Calculated properties

amorphous InGaZnO4 of low density (5.53 g/cm³), O atom (neighbours Ga at 1.80 Å (which has 3 O), Zn at 2.20 Å (5 O), In at 2.22 Å (5 O), In at 2.40 Å (6 O); 2.51 Å from the defect) at an O vacancy (charge +2; the missing O was bonded to 2 In, 1 Ga and 1 Zn; nearest metals Ga at 2.2 Å, In at 2.3 Å, In at 2.6 Å, Zn at 3.7 Å and Zn at 3.7 Å), 1 eV broadening, energy scale calibrated to ZnO's measured peak / r2SCAN with half a core hole (remark: not checked against measurements; a learned potential made the glass; includes a lasting rearrangement of the glass) / peak cross-section of the O K-edge absorption (1st of 3 peaks) 1.24 Mb / peak cross-section of the O K-edge absorption (2nd of 3 peaks) 0.67 Mb / peak cross-section of the O K-edge absorption (3rd of 3 peaks) 1.10 Mb